Calculated properties

When LuAgOSe [P4/nmm, tetragonal] is calculated with r2SCAN+D4, the net magnetic moment is 0.0 μB/atom. When Mg3SeBr4 [I212121, orthorhombic] is calculated with DFT-PBE, the net magnetic moment is 0.0 μB/atom. When ZrBe2 [P6/mmm] is calculated with DFT-PBE, the net magnetic moment is 0.0 μB/atom. When LiCa2In [Fm-3m] is calculated with DFT-r2SCAN, the net magnetic moment is 0.0 μB/atom.